Simulation summary

Crystal; System; Functional; Remark; Result
O₆₂.₅Al₂₅Si₁₂.₅ glass; chromium atom occupying an aluminum site, site-averaged; HSE06; "this method missed its lab check; a learned potential made the glass; HSE06 spreads holes too much in silica"; "vertical transition level (+2 → +1) relative to the valence band maximum 1.84 eV; vertical (Franck–Condon) +2 → +1 transition level below the CBM 3.89 eV; vertical transition level (+1 → 0) relative to the valence band maximum 3.56 eV; vertical (Franck–Condon) +1 → 0 transition level below the CBM 2.18 eV; vertical transition level (0 → -1) relative to the valence band maximum 5.61 eV; vertical (Franck–Condon) 0 → -1 transition level below the CBM 0.13 eV"
ZnO–SnO₂–Ga₂O₃ glass (61.7 mol% ZnO, 31.9 mol% SnO₂, 6.4 mol% Ga₂O₃); -; r2SCAN+rVV10; "a learned potential made the glass; this method failed its lab check; its conductivities tend to be low"; "thermal conductivity (Allen-Feldman, 300 K) 0.796 W/(m K); thermal diffusivity at 300 K 0.304 mm²/s"
Sn₁₁As₁₄Te₇₅ glass (at.%); -; r2SCAN with HSE06's shift; "a learned potential made the glass; this method failed a lab check: Tauc gap, between like materials"; calculated Tauc gap energy E_T 0.375 eV
N₅₇.₁₄Si₄₂.₈₆ glass; tantalum atom occupying a silicon site, site-averaged value, E_F = E_v, elemental references Ta (bcc, A2) and Si; r2SCAN; "the same calculation in HSE06 failed its lab check in oxides; a learned potential made the glass"; "ΔE_f (charge state +1) -0.02 eV; ΔE_f (charge state 0) 1.79 eV; ΔE_f (charge state -1) 3.55 eV"